a collision-limit estimate on PBE0-D3(BJ) gives the gas-phase reaction LaCp2(NHtBu) → LaCp2 + NHtBu (remark: not checked against measurements) a common logarithm of an upper bound on the high-pressure-limit rate constant in s⁻¹ at 200 °C of -18.4, a common logarithm of an upper bound on the high-pressure-limit rate constant in s⁻¹ at 300 °C of -11.6 and a common logarithm of an upper bound on the high-pressure-limit rate constant in s⁻¹ at 400 °C of -6.8. a collision-limit estimate on r2SCAN-D4//PBE0-D3(BJ) gives the gas-phase reaction Mo(CO)5(CNMe) → Mo(CO)4(CNMe) + CO (CNMe: methyl isocyanide) (remark: not checked against measurements) a common logarithm of an upper bound on the high-pressure-limit rate constant in s⁻¹ at 200 °C of -0.3, a common logarithm of an upper bound on the high-pressure-limit rate constant in s⁻¹ at 300 °C of 3.0 and a common logarithm of an upper bound on the high-pressure-limit rate constant in s⁻¹ at 400 °C of 5.3. a collision-limit estimate on PBE0-D3(BJ) predicts that the gas-phase reaction Hf(OMe)3(OSiMe3) → Hf(OMe)3 + OSiMe3 (remark: not checked against measurements) has a common logarithm of an upper bound on the high-pressure-limit rate constant in s⁻¹ at 200 °C of -40.2, a common logarithm of an upper bound on the high-pressure-limit rate constant in s⁻¹ at 300 °C of -29.6 and a common logarithm of an upper bound on the high-pressure-limit rate constant in s⁻¹ at 400 °C of -22.1. a collision-limit estimate on ωB97M-V//PBE0-D3(BJ) gives the gas-phase reaction Sc(C5Me5)3 → Sc(C5Me5)2 + C5Me5 (remark: not checked against measurements) a common logarithm of an upper bound on the high-pressure-limit rate constant in s⁻¹ at 200 °C of 6.9, a common logarithm of an upper bound on the high-pressure-limit rate constant in s⁻¹ at 300 °C of 9.6 and a common logarithm of an upper bound on the high-pressure-limit rate constant in s⁻¹ at 400 °C of 11.5. a collision-limit estimate on CCSD(T)//PBE0-D3(BJ) predicts that the gas-phase reaction In(NMe2)3 → In(NMe2)2 + NMe2 (remark: not checked against measurements; the program warned about an electronic state) has a common logarithm of an upper bound on the high-pressure-limit rate constant in s⁻¹ at 300 °C of -1.0 and a common logarithm of an upper bound on the high-pressure-limit rate constant in s⁻¹ at 400 °C of 2.2. a collision-limit estimate on CCSD(T)//PBE0-D3(BJ) predicts that the gas-phase reaction LaCp2(vinyl) → LaCp2 + vinyl (remark: not checked against measurements; a large T1 diagnostic) has a common logarithm of an upper bound on the high-pressure-limit rate constant in s⁻¹ at 200 °C of -17.4, a common logarithm of an upper bound on the high-pressure-limit rate constant in s⁻¹ at 300 °C of -10.9 and a common logarithm of an upper bound on the high-pressure-limit rate constant in s⁻¹ at 400 °C of -6.4. a collision-limit estimate on PBE0-D3(BJ) gives the gas-phase reaction [YMe3]2 → 2 YMe3 (remark: not checked against measurements) a common logarithm of an upper bound on the high-pressure-limit rate constant in s⁻¹ at 200 °C of -4.4, a common logarithm of an upper bound on the high-pressure-limit rate constant in s⁻¹ at 300 °C of -0.2 and a common logarithm of an upper bound on the high-pressure-limit rate constant in s⁻¹ at 400 °C of 2.8. a collision-limit estimate on r2SCAN-D4//PBE0-D3(BJ) predicts that the gas-phase reaction GaF3(py) → GaF3 + pyridine (py: pyridine) (remark: not checked against measurements) has a common logarithm of an upper bound on the high-pressure-limit rate constant in s⁻¹ at 200 °C of -0.7 and a common logarithm of an upper bound on the high-pressure-limit rate constant in s⁻¹ at 300 °C of 2.5.